Calculated properties

Compound	Symmetry	Case	Functional	Computed band gap [eV]	experiment
SnSiC2	P-4m2	-3% biaxial strain in the (110) plane	HSE06@PBE	1.63	-
Ga₂AlP₃	P3m1, no. 156	-	GW (G0W0 from LDA)	2.24	-
HfNCl	R3̄m, no. 166	-	HSE	3.23	band gap = 3.5 eV (β, indirect, approximate)
Li₇SbO₆	R3, no. 146	-	GGA-PBEsol	3.75	-